First-principles data

When Hf2Si3As (#38) is calculated with r²SCAN, the energy of formation is -0.49 eV/atom.
When ruthenium aluminum silicide (Ru2AlSi) (#123) is calculated with r²SCAN, the shear modulus is 135 GPa and the Young's modulus is 344 GPa.
When SnSiO2F4 (P-1) is calculated with HSE, the calculated band gap is 5.43 eV.
We ran r2SCAN+D4 on hexagonal Sb2Te (P-3m1) and found that its density is 6.59 g/cm³ and its states at Fermi level is 0.113 per eV per atom.